Simulation summary

Compound & Space group & System & Method & Remark & Result \\
\hline
Mo3Si & Pm-3n & O trapped at a vacancy of Si, O next to 4 Mo, one Mo atom moved from its own site to a site of Si & RPBE on rescaled r2SCAN geometries & not checked against measurements & E_b of interstitial O to the vacancy (no ZPE, E_b > 0 for attraction) 2.18 eV; O–vacancy binding energy (relative to interstitial O, positive for attraction, with r2SCAN ZPE correction) 2.20 eV \\
TiAlN2 & I4_1/amd & O bound to the Ti vacancy, O next to 1 N and 1 Al, one Al atom moved from its own site to a site of Ti, host N displaced off the lattice sites & DFT-r2SCAN & not checked against measurements; a site further from the vacancy may bind it more; the lone vacancy reconstructs, with one Al atom moved from its own site to a site of Ti & E_b of interstitial O to the vacancy (no ZPE, E_b > 0 for attraction) -0.07 eV; binding energy E_b between the vacancy and the O interstitial (zero-point vibrations included, positive if binding is favourable) -0.08 eV \\
NbAl3 & I4/mmm & O trapped at a vacancy of Nb, O next to 4 Al & RPBE on rescaled r2SCAN geometries & not checked against measurements & E_b of interstitial O to the vacancy (no ZPE, E_b > 0 for attraction) 1.85 eV; O–vacancy binding energy (relative to interstitial O, positive for attraction, with r2SCAN ZPE correction) 1.85 eV \\
IrAl & Pm-3m & O bound to the Ir vacancy, O with 4 Al and 1 Ir neighbors & r2SCAN+rVV10 on rescaled r2SCAN geometries & not checked against measurements; the real crystal is probably full of vacancies, unlike this ideal one & E_b of interstitial O to the vacancy (no ZPE, E_b > 0 for attraction) 2.85 eV; O–vacancy binding energy (relative to interstitial O, positive for attraction, with r2SCAN ZPE correction) 2.89 eV \\
Ni2Si & Pnma & O bound to the Si vacancy, O with 1 Si and 4 Ni neighbors & PBEsol on rescaled r2SCAN geometries & not checked against measurements & E_b of interstitial O to the vacancy (no ZPE, E_b > 0 for attraction) 0.72 eV; O–vacancy binding energy (relative to interstitial O, positive for attraction, with r2SCAN ZPE correction) 0.71 eV \\
Ta & Im-3m & O bound to a monovacancy, O at a site neighboring 5 Ta & RPBE on rescaled r2SCAN geometries & not checked against measurements & E_b of interstitial O to the vacancy (no ZPE, E_b > 0 for attraction) 0.92 eV; O–vacancy binding energy (relative to interstitial O, positive for attraction, with r2SCAN ZPE correction) 0.92 eV \\
Ni2Al3 & P-3m1 & O bound to the Al vacancy, lowest-energy Al site, O coordinated by 3 Al, one Ni atom moved from its own sublattice to the Al sublattice & DFT-r2SCAN & not checked against measurements; includes the vacancy's move to another kind of site & E_b of interstitial O to the vacancy (no ZPE, E_b > 0 for attraction) 0.77 eV; binding energy E_b between the vacancy and the O interstitial (zero-point vibrations included, positive if binding is favourable) 0.76 eV \\
TaN & P-6m2 & O bound to the N vacancy, O with 6 Ta and 8 N neighbors & PBEsol on rescaled r2SCAN geometries & not checked against measurements & E_b of interstitial O to the vacancy (no ZPE, E_b > 0 for attraction) 5.92 eV; O–vacancy binding energy (relative to interstitial O, positive for attraction, with r2SCAN ZPE correction) 5.97 eV \\
Ni3Al & Pm-3m & O bound to the Al vacancy, O with 4 Ni and 1 Al neighbors & RPBE on rescaled r2SCAN geometries & not checked against measurements; run without spin, though r2SCAN would give the crystal moments & E_b of interstitial O to the vacancy (no ZPE, E_b > 0 for attraction) 1.04 eV; O–vacancy binding energy (relative to interstitial O, positive for attraction, with r2SCAN ZPE correction) 1.04 eV \\
CoSi & P2_13 & O bound to the Co vacancy, O with 2 Si and 1 Co neighbors & DFT-r2SCAN & not checked against measurements & E_b of interstitial O to the vacancy (no ZPE, E_b > 0 for attraction) 1.71 eV; binding energy E_b between the vacancy and the O interstitial (zero-point vibrations included, positive if binding is favourable) 1.73 eV \\